Formula; Symmetry; System; experimental value; Method; Remark; Result
B2 FeCo; -; -; a = 2.86 Å (wairauite), density 8.2 g/cm³ (wairauite); PBEsol; -; "lattice constant a 2.811 Å; density 8.582 g/cm³; mean distance to the nearest neighbour 2.434 Å; shortest distance between two atoms 2.434 Å"
zinc-blende aluminium arsenide; No. 216; neutral Al on the As site (Al_As), supercell size: 32 atoms; -; PBE+D3(BJ); doubtful; net spin moment of the cell 1.94 μB
monoclinic Mo2TiHfO8; No. 3; -; -; PBEsol; -; "density of states within about 0.4 eV of the Fermi level 0.445 states/eV per atom; spin polarisation near the Fermi level 61.27 %; largest spin moment on one atom 1.463 μB"
thortveitite (Sc2Si2O7); C2/m; Sb substituting for Si, 1 in 6; -; RPBE; -; "net spin moment of the cell 1 μB; largest spin moment on one atom 0.184 μB"